Computed values

At the r2SCAN on HSE06 geometries level, zinc incorporated on the yttrium sublattice in cubic yttria (charge -2, spin 1/2, on the Y site with 6 O at a mean 2.28 Å, about C1 symmetry, nucleus: O with 1 Zn at 2.07 Å and 3 Y at 2.23 to 2.30 Å, 2.07 Å from the atom with the most spin) (remark: this charge is never the stable one) shows a quadrupole coupling eQVzz/h of ¹⁷O of -3.11 MHz and a net spin on the atom (in its Voronoi cell) of 0.082 electrons.

According to r2SCAN on HSE06 geometries, the complex formed by yttrium incorporated on the zirconium sublattice and yttrium incorporated on the zirconium sublattice in HZO (Pc, #7) (polar orthorhombic phase, Hf and Zr in alternate (001) planes, charge -1, spin 1/2, about C1 symmetry, nucleus: O with 2 Hf at 2.10 to 2.17 Å, 1 O at 2.38 Å and 1 Y at 2.40 Å, with the most spin) (remark: this charge is never the stable one) has a quadrupole coupling eQVzz/h of ¹⁷O of -9.79 MHz and a net spin on the atom (in its Voronoi cell) of 0.591 electrons.

At the r2SCAN on HSE06 geometries level, gallium incorporated on the zirconium sublattice in m-zirconium dioxide (charge +1, spin 1, about C1 symmetry, nucleus: O with 3 Zr at 2.08 to 2.18 Å and 1 O at 2.32 Å, 5.13 Å from the atom with the most spin) (remark: a lower, rearranged state exists) shows a quadrupole coupling eQVzz/h of ¹⁷O of -3.73 MHz and a net spin on the atom (in its Voronoi cell) of 0.257 electrons.

At the r2SCAN on HSE06 geometries level, Ir on Ge's site in rutile GeO2 (P42/mnm) (charge +1, spin 1, about D2h symmetry, nucleus: O with 2 Ge at 1.89 to 1.95 Å and 1 Ir at 1.93 Å, 1.93 Å from the atom with the most spin, mean of 4 alike) shows a quadrupole coupling eQVzz/h of ¹⁷O of 5.77 MHz and a net spin on the atom (in its Voronoi cell) of 0.138 electrons.

According to HSE, Sc on Hf's site next to Sn on Hf's site in monoclinic HfO2 (P21/c) (charge 0, spin 1/2, about C1 symmetry, nucleus: O with 3 Hf at 2.04 to 2.19 Å, 2.69 Å from the atom with the most spin) (remark: the sign means little, as η is near 1) has a quadrupole coupling eQVzz/h of ¹⁷O of -1.49 MHz and a field-gradient asymmetry η of 0.97.

According to HSE, Cd on Ga's site in β-Ga2O3 (C2/m) (charge +1, spin 1, on the Ga site with 6 O at a mean 2.00 Å, about Cs symmetry, nucleus: O with 3 Ga at 1.89 to 2.13 Å and 1 Cd at 2.13 Å, 2.99 Å from the atom with the most spin) (remark: the sign means little, as η is near 1) has a quadrupole coupling eQVzz/h of ¹⁷O of 3.52 MHz and a field-gradient asymmetry η of 0.96.

At the DD-PBE0 on HSE06 geometries level, cobalt incorporated on the hafnium sublattice in hafnium orthosilicate (I4$_1$/amd, #141) (charge -2, spin 3/2, about Cs symmetry, nucleus: O with 1 Si at 1.61 Å, 1 Hf at 2.16 Å and 1 Co at 2.19 Å, 2.19 Å from the atom with the most spin) (remark: the sign means little, as η is near 1) shows a quadrupole coupling eQVzz/h of ¹⁷O of 2.77 MHz.

According to PBEsol on HSE06 geometries, the complex formed by nitrogen incorporated on the oxygen sublattice and lanthanum incorporated on the zirconium sublattice in zircon (ZrSiO$_4$) (charge 0, spin 1, about Cs symmetry, nucleus: O with 1 Si at 1.60 Å and 2 Zr at 2.14 to 2.27 Å, 2.69 Å from the atom with the most spin, mean of 2 alike) (remark: the ground state is unsure; the sign means little, as η is near 1) has a quadrupole coupling eQVzz/h of ¹⁷O of 2.01 MHz.